K2TaNbO6 (space group Fm-3m) | GGA-PBEsol | E_f: -2.68 eV/atom
tetragonal Sb₂AlP₂As (space group I4̄m2, no. 119) | GGA-PBEsol | E_f: 0.10 eV/atom
cubic RbSnI₃ | r²SCAN | E_f: -1.11 eV/atom
tetragonal AlGaN₂ (space group P4/mmm, no. 123) | PET-MAD-S 1.6 (machine-learned potential) | E_f: -0.82 eV/atom
rhombohedral InSbNi₂O₆ (space group R3, no. 146) | GGA-PBE (remark: doubtful: it includes the strain energy of another functional's geometry) | E_f: -1.16 eV/atom
monoclinic TaNbC₂ (space group C2/m, no. 12) | MACE-MPA-0 (machine-learned potential) | E_f: -0.60 eV/atom
cubic Al₄As₃P (space group P4̄3m, no. 215) | GGA-PBE | E_f: -0.52 eV/atom
cubic CuCl₂ (space group Fm3̄m, no. 225) | PBE+D3 (remark: doubtful: it includes the strain energy of another functional's geometry) | E_f: -0.07 eV/atom; vs measured: CuCl2 (C2/m): formation enthalpy = -220.1 kJ/mol (298 K)
monoclinic HfCl₃ (space group C2/m, no. 12) | rev-vdW-DF2 | E_f: -1.82 eV/atom; vs measured: HfCl3 (phase not stated): formation enthalpy = -778 kJ/mol
CdAl2S4 (space group I-4) | LDA | E_f: -1.06 eV/atom
HfGeSiS6 (space group P2) | GGA-PBE | E_f: -0.54 eV/atom
orthorhombic PtCu₃Al₈ (space group C222, no. 21) | GGA-PBEsol | E_f: -0.32 eV/atom
trigonal Sn₅C₄Ge (space group P3m1, no. 156) | PET-OMAD-S (machine-learned potential) (remark: doubtful: it relaxed to a cell whose proportions differ from the given one's by over 8%) | E_f: 0.73 eV/atom
tetragonal SrPbHf₂O₆ (space group P4/mmm, no. 123) | r²SCAN (remark: doubtful) | E_f: -3.17 eV/atom
cubic In₄SbAs₃ (space group P4̄3m, no. 215) | r²SCAN | E_f: -0.34 eV/atom
Ge3Si3C2 (space group P3m1) | PW91 (remark: doubtful: it includes the strain energy of another functional's geometry) | E_f: 0.99 eV/atom
Y2Ni2SiTe (space group R3m) | LDA (remark: doubtful: it includes the strain energy of another functional's geometry) | E_f: -0.86 eV/atom
trigonal GeSiCSn (space group P3m1, no. 156) | AM05 (remark: doubtful: it includes the strain energy of another functional's geometry) | E_f: 0.40 eV/atom
CsInS2 (space group I-42d) | PET-OMAD-S (machine-learned potential) | E_f: -0.94 eV/atom
rhombohedral SbInSe₂Te (space group R3m, no. 160) | r2SCAN+D3(BJ)-ATM (remark: doubtful: it includes the strain energy of another functional's geometry) | E_f: -0.35 eV/atom
hexagonal Be₂Ru (space group P6₃/mmc, no. 194) | PW91 (remark: doubtful: it includes the strain energy of another functional's geometry) | E_f: -0.31 eV/atom
orthorhombic CaZrGa₂Pb₂ (space group Amm2, no. 38) | GGA-PBE | E_f: -0.24 eV/atom
trigonal Fe₃Co₂Mn (space group P3̄m1, no. 164) | vdW-DF2 (remark: doubtful: it includes the strain energy of another functional's geometry) | E_f: 0.03 eV/atom
monoclinic RuPtAg₂Al₈ (space group C2, no. 5) | PET-OMat-S (machine-learned potential) | E_f: -0.23 eV/atom